Simulation summary

WC gives LaMg in P4/nmm a near-Fermi-level density of states (DOS, window half-width ≈ 0.2 eV) of 1.177 states/eV per atom. LDA+U gives Pr₂LiO₃H in Immm a magnetization M of 0.6 Bohr magnetons per atom. PET-OMAD-S+D3(BJ) (machine-learned potential) predicts that SnMgAg₂S₃Se in Cm has an incompressibility of 61 GPa. MACE-MPA-0 (machine-learned potential) gives Pd2AgZn in P4/mmm a G_Hill of 43.59 GPa, an aggregate Young's modulus Y (VRH) of 116.7 GPa, a c11 of 169.7 GPa, a c12 of 80.78 GPa, a c13 of 109.4 GPa and a c33 of 141.2 GPa. SevenNet-0 (machine-learned potential) predicts that Au₂B in P6₃/mmc (remark: doubtful: it relaxed to a cell whose proportions differ from the given one's by over 8%) has an average volume per atom of 15 A^3/atom. WC gives Ti₂C in Pbcn (remark: doubtful: it includes the strain energy of another functional's geometry) a ΔE relative to Fd-3m of 54.33 meV/atom. PET-OMat-S+D3(BJ) (machine-learned potential) predicts that Sn₂Se₃S in C2 (remark: doubtful: it relaxed to a cell whose proportions differ from the given one's by over 8%) has an average volume per atom of 29 A^3/atom. HSE06 hybrid DFT gives ε-Ti₂N ((110) plane strained biaxially by -3%) a theoretical band gap of 0.0 eV. r2SCAN+SOC predicts that rock-salt InN in Fm-3m (+1.5% uniaxial strain along [110]) has a strain energy per atom of 2.438 meV/atom and a longitudinal stress in uniaxial tension (+) or compression (−) of 4.074 GPa. rMGGAC predicts that SnHfPb₂O₆ in R3 has a theoretical band gap of 3.5 eV. r2SCAN meta-GGA gives BiCuSrTe₃ in P2₁/m (using the BaCuBiTe₃ cell parameters) a theoretical band gap of 0.6 eV. RPA@r2SCAN gives B₂CS in I-42d a heat of formation of -0.3 eV per atom. HSE06 hybrid DFT predicts that CuPt₂W in P4/mmm has a minimum optical phonon frequency ω_min at the Γ point (imaginary modes negative) of 103.4 1/cm. HSE06 hybrid DFT gives MnInCu₂Se₄ in I-42m an average volume per atom of 24 A^3/atom. HSE06 hybrid DFT gives InZn₃Ba in I4mm a heat of formation of -0.2 eV per atom. r2SCAN meta-GGA predicts that WTaTi₂N₂ in P4mm has a heat of formation of -0.6 eV per atom. vdW-DF3-opt2 gives PbCs₂F₆ in P-3m1 (pressure: 1.5 GPa) an average volume per atom of 19 A^3/atom. PET-OMAD-S (machine-learned potential) gives K₃CsSSe in R3m an average volume per atom of 38 A^3/atom. MS2 predicts that Al₂AsSb in P-4m2 (-1.5% [110] uniaxial strain, lateral dimensions fixed) has a theoretical band gap of 1.1 eV. OFR2 gives γ′-Co₃Ta a heat of formation of -0.2 eV per atom. r2SCAN meta-GGA gives NbNi2Mg in P4/mmm a heat of formation of -0.1 eV per atom. HSE03 gives Ba₃P₂O₂Se₆ in P-3m1 a theoretical minimum direct band gap of 1.758 eV. PET-OMat-S (machine-learned potential) predicts that CaAuB in P-6m2 (remark: without LO-TO splitting) has a maximum zone-center phonon frequency (no LO-TO splitting) of 366 1/cm. r2SCAN+SOC gives VHfSc₂O in P4/mmm (remark: not the ground state) a magnetization M of 0.4 Bohr magnetons per atom.